[HISS] MgAu8Al2 (space group P-1): density of states within about 0.4 eV of the Fermi energy = 0.190 states/eV per atom
[PBEsol] Rh5Co7 (space group P3m1): density of states within about 0.4 eV of the Fermi energy = 1.218 states/eV per atom, spin polarisation near the Fermi level = -10.50 %, G_Hill = 120.2 GPa, VRH-averaged elastic modulus E = 310.2 GPa, elastic stiffness constant C11 = 432.2 GPa, elastic stiffness constant C12 = 180.0 GPa
[HSE06] TaWMoP3 (space group P-6m2), Nb on the Ta site (site 1 of 2), 1-in-6 replacement: density of states within about 0.4 eV of the Fermi energy = 0.355 states/eV per atom
[r²SCAN] NiCu3 (space group P4/mmm), Li on the Cu site (next to 8 Cu and 4 Ni), 1-in-24 replacement: density of states within about 0.4 eV of the Fermi energy = 0.691 states/eV per atom